elementary step CH3CH(CH3)OH* → CH3CH(CH2)OH* + H* on the Ru(0001) surface precovered by 1.9 chd nm⁻², 1.59 nm² cell, chd: 1,3-cyclohexadiene | r2SCAN+rVV10//rev-vdW-DF2 (remark: the same calculation in rev-vdW-DF2 missed its lab check on clean surfaces' barriers; the clean surface's cell may differ in width) | ΔETS relative to the clean surface (gas-phase reference for both) 0.50 eV
reaction Mo((CH3)3CN)2(N(CH3)2)2* + H* → Mo((CH3)3CN)2(N(CH3)2)* + HN(CH3)2* on Si-terminated tetragonal MoSi2(112) precovered with 4.8 H per nm², surface cell area 1.65 nm² | rev-vdW-DF2 (remark: this method missed its lab check on clean surfaces' barriers; the surface itself rearranges; the clean surface's cell may differ in width) | ΔETS relative to the clean surface (gas-phase reference for both) -0.08 eV